Simulation summary

When AgMgInSe3 in Cm is calculated with PET-OMat-S (machine-learned potential) (remark: without LO-TO splitting), the highest-frequency Γ mode without LO–TO splitting is 278 1/cm.
We ran HSE06 on Zr2Sn in Cmmm (remark: without LO-TO splitting) and found that its highest-frequency Γ mode without LO–TO splitting is 216 1/cm.